First-principles data

Mn2TiSe4 [Cm], (010) surface, 7.0 Å film | PBEsol | magnetization M 1.2 μ_B/atom
intermetallic Y₄Pd₂Ag(10-11) slab [R-3m], 8.4 Å film | BLYP (remark: doubtful: it includes the strain energy of another functional's geometry) | surface energy per unit area 0.9 J/m2
intermetallic Sc₂RhPd(110) slab [P4/mmm], 11.3 Å film | WC | electronic DOS in a window of about ±0.2 eV centered on the Fermi energy 0.630 states/eV per atom
B2 PdIn, Al-for-In substitution (Al_In), 1 in 16 | r2SCAN | cell length a 3.261 Å | average distance from the impurity site to the 8 nearest atoms 2.695 Å | ΔV_atom/V_atom -1.025 %
Ba2IrO3 [Immm], (001) surface, 13.3 Å film | HSE03 | electronic DOS in a window of about ±0.2 eV centered on the Fermi energy 0.251 states/eV per atom
KTcO3 [P21/m], neutral O vacancy (4-fold site), 30-atom cell | HSE06 | calculated widest band gap in the vicinity of the Fermi level 2.387 eV | calculated electronic gap between occupied and empty levels 2.387 eV
strontium lead platinum fluoride (SrPbPt₂F₁₂) [R-3m] | PBEsol | cell volume per atom 13 Å3/atom
zirconium titanium nitride (ZrTi₂N₃) [P-3m1], C-for-N substitution (C_N) (site 4 of 4), 1 in 24 | LDA (remark: doubtful: it includes the strain energy of another functional's geometry) | substitution energy E_sub 2.7 eV
Ge1 Ni6 Si1 [Fm-3m] | AM05 (remark: doubtful: it includes the strain energy of another functional's geometry) | formation enthalpy -0.4 eV atom⁻¹
ThNAt [P4/nmm], Ge substituting for N, 1 in 8 | rVV10 | net spin magnetization integrated over the cell 1 Bohr magnetons | highest spin magnetic moment among all atomic sites 0.288 Bohr magnetons
RhSb [Pnma], (001) surface, 12.6 Å film | HSE06 (remark: doubtful: it includes the strain energy of another functional's geometry) | surface energy per unit area 1.1 J/m2
Cd1 Hg1 S1 Se1 [Pmn2₁], neutral vacancy on the S sublattice (V_S), 32-atom cell, from the pure elements | BLYP (remark: doubtful: it includes the strain energy of another functional's geometry) | defect formation energy 2.3 eV
indium selenide (In₂Se) [P6₃/mmc], Cd-for-In substitution (Cd_In), 1 in 16 | LDA | electronic DOS in a window of about ±0.4 eV centered on the Fermi energy 0.245 states/eV per atom
bismuth scandium telluride (BiScTe₃) [R3m], sheet, 1 layer | PET-OMat-S+D3(BJ) (machine-learned potential) | formation enthalpy -0.2 eV atom⁻¹
palladium telluride (Pd₄Te) [Fdd2], (010) surface, 6.6 Å film | r2SCAN | calculated Eg 0.0 eV
AuCu2InSn4 [P-3m1], Pd substituting for Cu, 1 in 8 | SCAN (remark: doubtful: it includes the strain energy of another functional's geometry) | substitution energy E_sub -1.1 eV
intermetallic Cr₁₂GaSn₂ [I4/m] | LDA (remark: doubtful: it includes the strain energy of another functional's geometry) | mixing energy relative to Cr₄Sn and Cr₄Ga in the I4/m structure -1.022 meV/atom
intermetallic ScNbPd₆ [P4/mmm], neutral Nb-on-Sc antisite defect (Nb_Sc), 32-atom cell | LAK | electronic DOS in a window of about ±0.4 eV centered on the Fermi energy 0.681 states/eV per atom
W2RuCuAl4 [Pmm2], neutral Cu-on-W antisite (14-fold site), 32-atom cell | AM05 | electronic DOS in a window of about ±0.4 eV centered on the Fermi energy 0.468 states/eV per atom
intermetallic TiIr₃(10-11) slab [P6₃/mmc], 9.6 Å film | HSE06 | calculated Eg 0.0 eV
intermetallic Mg₃YScCo₂ [C2/m] | HSE06 | cell volume per atom 20 Å3/atom
tungsten arsenide (WAs₂) [C2/m], Hf-for-W substitution (Hf_W), 1 in 12 | r²SCAN+D3(BJ) | substitution energy E_sub -2.1 eV
tin silicide (SnSi₂) [P2/m], neutral Si-on-Sn antisite defect (Si_Sn) (next to 2 Si and 2 Sn), 24-atom cell | HSE06 | calculated widest band gap in the vicinity of the Fermi level 0.581 eV | calculated electronic gap between occupied and empty levels 0.581 eV
Sc10Ge4N3 [I4/mmm], S substituting for N (site 1 of 2), 1 in 6 | r2SCAN | substitution energy E_sub 2.8 eV